Computed values

The Fe interstitial in diamond cubic Si (charge +1, spin 3/2, about C3v symmetry, nucleus: Si with 4 Si at 2.33 to 2.35 Å, 4.8 Å from the atom with the most spin) was studied in PBEsol on HSE06 geometries (remark: the isotropic part lacks core polarization), where its A_iso(²⁹Si) equals -0.52 MHz and its axial spin-dipolar term b of the ²⁹Si A-tensor (A∥ = a_iso + 2b) equals -1.46 MHz. Within PBEsol on HSE06 geometries, the F interstitial paired with the F interstitial in 4H-SiC [P6_3mc, #186] (4H polytype, charge -1, spin 1/2, about Cs symmetry, nucleus: Si with 4 C at 1.85 to 1.89 Å, 4.41 Å from the atom with the most spin) (remark: this charge is never the stable one; the isotropic part lacks core polarization) is found to have an A_iso(²⁹Si) of -7.63 MHz and an axial spin-dipolar term b of the ²⁹Si A-tensor (A∥ = a_iso + 2b) of -1.20 MHz.